Simulation summary

With DFT-HSE06, we obtain for missing O atom near the interface of amorphous Hf₀.₅Zr₀.₅O₂ with amorphous SiO₂ (in the amorphous Hf₀.₅Zr₀.₅O₂, 1.2 Å away from interface 1) (remark: one site in one model; shallow levels aren't counted; a nearby site is lower; a lower state of another sort isn't counted; a lower structure may be missing) a most stable defect charge state with the Fermi energy at the amorphous Hf₀.₅Zr₀.₅O₂ valence-band edge of 2 e and a stable charge state at the CBM of amorphous Hf₀.₅Zr₀.₅O₂ of 0.00 e.
Calculations on gaseous AsMe(NHtBu) (name: (tert-butylamido)(methyl)arsenic) with ωB97M-V//ωB97X-D3(BJ) (remark: not checked against measurements) yield an adiabatic electron affinity EA_ad of 0.66 eV.
With rev-vdW-DF2, we obtain for an antiparallel bilayer of WS2 sliding from AbA BaB to AbA CbC stacking (anion positions in capital letters, lowest atomic plane first) (remark: not checked against measurements; this method probably binds layers somewhat too strongly) an AbA BaB interlayer binding energy of 22.59 meV/Å^2, a sliding barrier Eb from the AbA BaB state of 23.84 meV per unit cell, an area-normalized sliding barrier from the AbA BaB state of 2.739 meV/Å^2 and a sliding barrier ΔE from the AbA CbC state of 4.77 meV per unit cell.
With r²SCAN+rVV10 on rescaled r²SCAN geometries, we obtain for I migration by the interstitial mechanism in TiSi (space group Pnma) (at rest I takes a site of Si and pushes that atom out) (remark: not checked against measurements; the lowest interstitial has a host atom off its site, which may take a high barrier to reach; in the undisturbed crystal it would dissolve less, bind to vacancies much more strongly and perhaps move faster; the small cell strains the interstitial, raising its energy; the small cell strains the saddle, raising its energy) an activation barrier for 3D migration neglecting zero-point vibrational energy of 2.63 eV and an energy barrier to diffusion in 3D with zero-point vibrational energy from r2SCAN of 2.63 eV.
Calculations on an In atom (neighbours O at 2.12, 2.17, 2.20, 2.23 and 2.48 Å; H at 1.83 Å; nearest metal In at 3.23 Å; 1.83 Å from the defect) at interstitial H (charge -1; as H on metal; nearest metals In at 1.8 Å, In at 2.0 Å, In at 3.0 Å, In at 3.4 Å and Ga at 3.5 Å) in amorphous In-Ga oxide (In:Ga = 2:1) with DFT-r2SCAN (remark: such values missed their lab check, which had only other elements; a learned potential made the glass; usually not the lowest form at this charge; includes a lasting rearrangement of the glass) yield a ¹¹⁵In NQCC (C_Q) of 219 MHz and a quadrupole asymmetry parameter η of 0.82.
With r²SCAN on HSE06 geometries, we obtain for a vanadium substitutional on Zr in monoclinic ZrO₂ (space group P2₁/c) (charge -1, spin 1, about C1 symmetry, nucleus: O with 1 V at 2.02 Å and 2 Zr at 2.03 to 2.13 Å, 2.02 Å from the atom with the most spin) (remark: in a test radical the isotropic part was over 25% off the all-electron value) an isotropic ¹⁷O hyperfine constant A_iso of -0.15 MHz and an anisotropic part b of the ¹⁷O hyperfine interaction (A∥ = a_iso + 2b) of -1.15 MHz.
Calculations on HF₂⁻ attack, with NH₄⁺ present, on the B-O bond of the BSG cluster B(OH)F-OSi(OH)₃ in water (3 extra explicit H2O, [preassociated etchant] = 1 M, associative mechanism) with PBE0-D3(BJ)/SMD//B3LYP-D4 (remark: this method missed its lab check; no saddle was found, so a constrained structure stands in for it) yield a Gibbs energy ΔG of the B–O bond-breaking transition state TS3 at 25 °C referenced to infinitely separated reactants of 24.2 kJ mol⁻¹.
With DFT-HSE06, we obtain for Fe on Si's site in zinc-blende SiGe (space group F-43m) (an ordered alloy, in its lowest form at each charge) (remark: not checked against measurements) a trace of the relaxation volume tensor for q = -2, EF at the VBM of 5.4 Å3, a relaxation volume of the defect with charge -2, electron chemical potential at the CBM of 11.0 Å3, a min. slope of formation energy vs. (001) biaxial tensile strain across orientational variants of the defect, q = -2, EF = VBM of -44 meV/%, a biaxial strain coefficient of the defect formation energy ((001) plane, tensile positive), highest value over all orientations, charge state -2, Fermi energy at the valence-band edge of -23 meV/%, a lowest slope of formation energy vs. tensile strain among defect orientations, uniaxial stress along [110], charge -2, Fermi level at the valence band maximum of -21 meV/% and a formation energy change per unit tensile strain under [110] uniaxial stress, highest value over orientations, q = -2, EF at the valence band maximum of -11 meV/%.
Calculations on the elementary step *Al(CH₃CH(CH₂)CH₃)F → *Al(CH₃CH(CH₂)CH₃) + *F on the Al termination of Ni₂Al₃(101̄1) with rev-vdW-DF2 (remark: this method puts whole depositions too far uphill) yield a reaction energy for separately adsorbed reactants and products of -0.30 eV.
Calculations on Y diffusion via vacancies in hexagonal TaSi₂ (space group P6₂22) (substitutional on the Ta site, paired with V_Ta) with DFT-r2SCAN (remark: this method missed its lab check; an upper bound) yield an extrinsic diffusion activation energy (fixed vacancy concentration) of 5.64 eV.
Calculations on gaseous Ni(CO)3(PF3) (name: tricarbonyl(trifluorophosphine)nickel) with binary-encounter-Bethe (BEB) theory on G0W0 levels//ωB97X-D3(BJ) (remark: not checked against measurements) yield a maximum total electron-impact ionization cross section of 18.4 Å² and an electron energy at which the ionization cross section peaks of 108 eV.
Calculations on the reaction O2* → 2 O* on Al-terminated D023-ZrAl3(110) with rev-vdW-DF2 (remark: this method missed its lab check; it probably has a faster way to split; no saddle, as the path falls straight to the products; a reactant or product has no intact minimum) yield an E_max(proposed path) − E(gas-phase reactant) of -3.30 eV.
Calculations on the reaction CH3OH* → CH3* + OH* on Rh(111) precovered with 2.5 Me-amd per nm² (1.57 nm² cell, Me-amd: N,N'-dimethylacetamidinate) with r²SCAN+rVV10//rev-vdW-DF2 (remark: the same calculation in rev-vdW-DF2 missed its lab check on clean surfaces' barriers; the barrier may be too high, as the path starts above the reactants' lowest state; the slab's lower magnetic state isn't used; it binds differently on the clean surface; the clean surface's cell may differ in width) yield a transition-state destabilisation relative to the clean surface, both energies referenced to the gas (positive = less stable) of 0.03 eV.
With PBEsol on HSE06 geometries, we obtain for a complex of a B substitutional on Ga and a Sc substitutional on Ga in alpha-GaN (charge +1, spin 1/2, about Cs symmetry, nucleus: Sc with 4 N at 2.05 to 2.16 Å, part of the defect, 3.17 Å from the atom with the most spin) a ∫(ρ↑ − ρ↓) dV over the atom's Voronoi cell of 0.000 electrons.
With RPBE//rev-vdW-DF2, we obtain for the reaction TiO(CH₃CH(CH₃)O)2* → TiO(CH₃CH(CH₃)O)* + CH₃CH(CH₃)O* on N/Ti-terminated TiN(100) (remark: this method puts whole depositions too far uphill) a reaction energy for separately adsorbed reactants and products of 1.07 eV.
With PBEsol on HSE06 geometries, we obtain for an interstitial Au atom in 4H-SiC (space group P6₃mc) (4H polytype, charge 0, spin 1/2, about C1 symmetry, nucleus: Si with 2 C at 1.79 to 1.83 Å, 1 Au at 2.15 Å and 2 Si at 2.45 to 2.49 Å, with the most spin) (remark: this charge is never the stable one; the isotropic part lacks core polarization) an isotropic part of the ²⁹Si hyperfine tensor of -363 MHz and an anisotropic HF interaction constant b for ²⁹Si (defined by A∥ = a + 2b) of -42.4 MHz.
Calculations on the reaction N2H4* → NH2NH* + H* on Mo(110) precovered with 1.1 C6H6 per nm² (1.75 nm² cell) with optB88-vdW//rev-vdW-DF2 (remark: the same calculation in rev-vdW-DF2 missed its lab check on clean surfaces' barriers) yield an intrinsic activation energy of the surface step, from the adsorbed reactant of 0.51 eV and a transition-state energy relative to the separately adsorbed products of 1.89 eV.
Calculations on the reaction SnCl2(g) → SnCl2* (addition to dangling bonds; the Sn atom bridges the two sites) at the two atoms of one dimer (bare Ge and bare Ge) on otherwise Cl-terminated Ge(001)-(2×1) (2.56 nm² surface cell) with HSE06-D3(BJ)//r²SCAN+rVV10 with a ωB97M-V cluster correction (remark: not checked against measurements; one of the step's bonds has already formed) yield an adsorption energy prior to reaction, negative for binding of -0.90 eV.
Calculations on cation-codoped polar orthorhombic HfO₂ containing La (3.12% of cation sites) and P (3.12% of cation sites) (σ = 0, Hf₃₀LaPO₆₄ SQS (one configuration), monodomain, direction 1 = longest axis, direction 3 = +P defined from the fluorite structure) with DFT (LDA) (remark: not checked against measurements) yield a stiffness tensor element c44 of 89 GPa, a stiffness tensor element c55 of 87 GPa and a stiffness tensor element c66 of 124 GPa.
Calculations on the gas-phase abstraction Rh(EtCp)(chd) + Br → Rh(cyclo[C(CH2CH2)CHCHCHCH])(chd) + HBr (chd: 1,3-cyclohexadiene) with ωB97M-V//ωB97X-D3(BJ) (remark: this method missed its lab check on transition metals' reaction enthalpies) yield a ΔH of reaction at 298 K of 63.6 kJ mol⁻¹, a reaction Gibbs free energy (T = 100 °C, p = 1 bar) of 51.8 kJ mol⁻¹, a reaction Gibbs free energy (T = 200 °C, p = 1 bar) of 48.2 kJ mol⁻¹, a reaction Gibbs free energy (T = 300 °C, p = 1 bar) of 44.4 kJ mol⁻¹ and a reaction Gibbs free energy (T = 400 °C, p = 1 bar) of 40.5 kJ mol⁻¹.
With r²SCAN-D4//ωB97X-D3(BJ), we obtain for the gas-phase silylation Co(acac)2 + Si2H6 → Co(SiH3)(acac) + SiH3OC(CH3)(CHC(CH3)(O)) (acac: acetylacetonate) (remark: not checked against measurements; the saddle lies below the separated products) a 298 K activation enthalpy along the spin-quartet route from the free reactants of 97.6 kJ mol⁻¹.
Calculations on Au dissolved in tetragonal NbAl₃ (space group I4/mmm) (chemical potentials bounded by the elemental phases or spontaneous vacancy formation, competing compounds not considered) with PBEsol on r²SCAN geometries (remark: the same calculation in r2SCAN missed its lab check) yield a Q (V_Al mechanism, equilibrium, Nb-rich, from the most stable site) of 3.54 eV and an equilibrium activation energy Q for diffusion via Al vacancies in the Al-rich limit, measured from its lowest-energy site of 4.15 eV.
Calculations on the reaction Ta-N + CH3OH → Ta-OCH3 + H-N of one molecule with one Ta-N bond in amorphous phase of Ta₃N₅ (one scissile bond of 1.98 Å selected for a low-lying transition state, with 5 N around the target Ta and 3 Ta around the leaving N, whose other bonds are at 95° and 159° to it) with r²SCAN+rVV10 (remark: a learned potential made the glass; other bonds change too) yield a ZPVE contribution to the reactant-complex energy (w.r.t. the infinitely separated molecule and glass) of 0.10 eV.
With harmonic transition-state theory on RPBE//rev-vdW-DF2, we obtain for cleavage of SiH₃Cl* into SiH₂Cl* and H* on NiSi(111) with Ni/Si termination and 1.9 preadsorbed EtCp per nm² (surface cell area 1.54 nm²) (remark: no saddle, as the path falls straight to the products) a log10 of the backward rate constant in site⁻¹ s⁻¹ at 300 °C and unit coverages of 0.4 and a log10 γ (reaction probability per gas-phase collision with the surface, no blocking by the layer, 300 °C) of -6.6.
With DFT-r2SCAN, we obtain for an O vacancy near the interface of HfO2/SiO2 on Si(001) (model 2) (depth 4.6 Å into a-HfO₂ from the second SiO₂–HfO₂ interface (interface 3), bonded to 3 Hf) (remark: one site in one model; shallow levels aren't counted; a lower structure may be missing) a stable charge q for EV ≤ EF ≤ EC of Si of 2 e.
Calculations on Cd on Ga's site next to interstitial H in zinc-blende GaP (space group F-43m) (charge -1, spin 1/2, about C3v symmetry, nucleus: Ga with 4 P at 2.33 to 2.37 Å, 7.75 Å from the atom with the most spin, mean of 3 alike) with r²SCAN on HSE06 geometries (remark: this charge is never the stable one) yield a ∫(ρ↑ − ρ↓) dV over the atom's Voronoi cell of 0.009 electrons.
Calculations on the reaction Ge-O + HCl → Ge-Cl + H-O of one molecule with one Ge-O bond in amorphous phase of GeO₂ (attack on Ge bonded to 4 O, cleaving one typical 1.74 Å bond to O that bridges 2 Ge at 126°) with transition-state theory on r²SCAN+rVV10 (remark: not checked against measurements; a learned potential made the glass; the highest of 2 saddles; rough, as the saddle's unstable mode wasn't resolved; the attacked bond doesn't fully break; no tunnelling or back reaction) yield a log₁₀ A (pre-exponential factor A in s⁻¹, with zero-point correction, 900 °C) of 11.8.
With r²SCAN on r²SCAN+rVV10 geometries, we obtain for an N atom (in C10H29N5Ta; bonded to 2 C and Ta, and to Si of the surface; N-C 1.50 to 1.51 Å, N-Ta 2.25 Å, N-surface Si 1.84 Å) of reacted Ta(NMe2)5 (split into C8H23N4Ta (on N and Si), H (on N) and C2H6N (on Si)) on clean β-Si₃N₄(0001) surface (θ = 0.67 nm⁻²) (remark: the surface is metastable, as it has a lower form; other products may be lower) a ground-state QTAIM charge of N of -1.47 e, a Bader charge of N with the core hole (hole charge included) of -1.31 e and a Bader electrons gained by the adsorbate upon core-hole creation (overestimates the charge transfer) of 0.20.
With DFT-r2SCAN, we obtain for the 15 O atoms (those within 4 Å of the defect) at an O vacancy holding one H (charge +1; as H on metal; the missing O was bonded to 1 In and 3 Zn; nearest metals In at 1.8 Å, Zn at 2.1 Å, Zn at 2.2 Å, Zn at 2.2 Å and In at 3.3 Å) in amorphous ternary oxide containing indium and zinc in a mole ratio of 1 to 3 (remark: not checked against measurements; a learned potential made the glass; without the cell's charged background, about 0.2 eV higher per unit of positive charge) an average initial-state O 1s core-level binding energy shift relative to the same atoms in the defect-free structure of 0.06 eV.
With r²SCAN with semicore states, we obtain for a Ga atom (bonded to 5 O at 1.83 to 2.11 Å) in amorphous In-Ga oxide (In:Ga = 1:2) (defect-free, quenched sample 6) (remark: such values missed their lab check; a learned potential made the glass) a NQCC C_Q for Ga-71 of -28.0 MHz.
Calculations on an interstitial Ir atom in monoclinic HfO₂ (charge +2, spin 1/2, about Ci symmetry, nucleus: Hf with 7 O at 2.04 to 2.23 Å, 7.03 Å from the atom with the most spin, mean of 2 alike) with PBEsol on HSE06 geometries (remark: hardly checked against measurements for such a metal; the isotropic part lacks core polarization) yield an A_iso(¹⁷⁷Hf) of 4.00 MHz and a ¹⁷⁷Hf dipolar HFC A_dip (A∥ = A_iso + 2A_dip) of 0.26 MHz.
Calculations on Pd migration by the vacancy mechanism in MoN (space group Pnma) (on Mo's site, paired with a vacancy of Mo, axes b < c < a) with optB86b-vdW on r²SCAN geometries (remark: not checked against measurements; the perfect host can distort, which makes this less sure; a structure wasn't relaxed in its final electronic state) yield a solute–vacancy binding enthalpy at 0 K (positive when the pair is bound) of 0.26 eV.